Computed values

low-density amorphous InGaZnO₄ (4.75 g/cm³), O atom (neighbours Ga at 1.79 Å (which has 3 O), Zn at 1.87 Å (3 O), In at 2.18 Å (5 O); 3.29 Å from the defect) at an O vacancy (charge +1; the missing O was bonded to 2 In and 1 Ga; nearest metals In at 1.6 Å, Ga at 1.9 Å, Zn at 2.5 Å, In at 2.8 Å and Ga at 3.0 Å) by r2SCAN (remark: not checked against measurements; a learned potential made the glass; this form is never the stable one in HSE06) -> ¹⁷O Fermi contact term -24.0 MHz, smallest-magnitude principal value of the ¹⁷O hyperfine tensor -12.4 MHz, intermediate-magnitude ¹⁷O A-tensor principal component -13.0 MHz, largest-magnitude principal value of the ¹⁷O hyperfine tensor -46.5 MHz
the aqueous cleavage of the Si-N bond of Si(NH2)2(OH)-NHSiH3 (a cluster model of silicon nitride) by water (helped by NH3), 3 further explicit waters, etchant at 1 mol/L, associative path by LC-ωPBE-D3(BJ)/SMD//B3LYP-D4 (remark: this method missed its lab check) -> Gibbs free energy change from the separated reactants to the fourth intermediate (an adduct) at 25 °C 11.8 kJ/mol, free-energy difference at 25 °C (fifth transition state, with Si–N cleavage, minus separated reactants) 15.7 kJ/mol, G(product complex) − G(separated reactants) at 25 °C -26.3 kJ/mol
gas-phase dissociative ionization e⁻ + B(O)Me → BMe + O⁺ + 2 e⁻ by B2GP-PLYP-D3(BJ)//ωB97X-D3(BJ) (remark: not checked against measurements) -> thermochemical threshold at 0 K 22.96 eV
TaC (Fm-3m), W on Ta's site, rich limits set by the pure elements or spontaneous vacancies, ignoring other compounds by optB86b-vdW on r²SCAN geometries (remark: not checked against measurements) -> defect formation energy of dissolved W, Ta-rich chemical potentials, bulk W reference 0.96 eV, defect formation energy of dissolved W, C-rich chemical potentials, bulk W reference 0.36 eV
gaseous GaF(OH)2, name: fluorodihydroxogallium by ωB97M-V//ωB97X-D3(BJ) -> Ga 4s AO contribution to the excess-electron MO (optimized anion) 38 %, Ga 4p AO contribution to the excess-electron MO (optimized anion) 24 %, O 2p AO contribution to the excess-electron MO (optimized anion) 17 %, F 2p AO contribution to the excess-electron MO (optimized anion) 6 %, fraction of the relaxed anion's excess-electron orbital outside the occupied free-atom shells 10 %, RMS radius of the excess-electron orbital in the relaxed anion 1.9 Å
elementary step *Al(CH₃CH(CH₃)O)(CH₃) → *Al(CH₃CH(CH₃)O) + *CH₃ on Al₃Ti(110) (Al termination) by harmonic transition-state theory on r²SCAN+rVV10//rev-vdW-DF2 (remark: the same calculation in rev-vdW-DF2 missed its lab check on barriers) -> log10(k_f/s⁻¹) at 200 °C 2.9, log10(k_f/s⁻¹) at 300 °C 4.7, log10(k_f/s⁻¹) at 400 °C 5.9, log10 of the reverse rate constant in s⁻¹ at 300 °C, per site at unit coverages 12.8
amorphous SiO2 with 4.1 OH per nm², reaction C2H5O* + H2O → EtOH + OH* at a full inhibitor layer of ethanol (bound by EtOH + OH* → C2H5O* + H2O; 3.4 per nm²), 1.45 nm² cell by r²SCAN+rVV10 (remark: this method missed its lab check on layers' densities and losses; a lower path may exist; one patch of a glass that a learned potential made; the slab has a lower form) -> activation barrier relative to the adsorbed state 1.57 eV, transition-state energy relative to the separated reactants 0.95 eV
Si₃Ge (P-4m2) with a substitutional Al concentration of 1.9×10²⁰/cm³ (1.56% of Ge lattice sites), ordered alloy, periodic array of neutral dopants, at the undoped r2SCAN lattice, no spin-orbit coupling by TASK on r²SCAN geometries (remark: the same calculation in HSE06 missed its lab check) -> calculated doping-induced change in the separation of the host-like conduction and valence band edges -0.024 eV